Calculated properties

crystal & symmetry & functional & result \\
\hline
tetragonal KIr$_{4}$O$_{8}$ (potassium iridium oxide) & I4/m, no. 87 & r²SCAN & elastic modulus c$_{11}$ 170 GPa; elastic modulus c$_{12}$ 128 GPa; elastic modulus c$_{13}$ 96.5 GPa; elastic modulus c$_{33}$ 430 GPa; elastic modulus c$_{44}$ 59.5 GPa; elastic modulus c$_{66}$ 26.6 GPa \\
rhombohedral AuSn$_{2}$Se (gold tin selenide) & R$\bar{3}$m, no. 166 & r2SCAN+rVV10 & E$_{form}$ -0.24 eV/atom \\
cubic intermetallic VMo$_{2}$Cr & F$\bar{4}$3m, no. 216 & r²SCAN & N_3d(E$_{F}$) of V in states/(eV·V atom) 0.46; N_4d(E$_{F}$) of Mo in states/(eV·Mo atom) 0.33; N_3d(E$_{F}$) of Cr in states/(eV·Cr atom) 0.55 \\
cubic intermetallic LaYAl$_{4}$ & F$\bar{4}$3m, no. 216 & r²SCAN & absorptive part of the interband relative permittivity at 3 eV 16; absorptive part of the interband relative permittivity at 5 eV 6.7 \\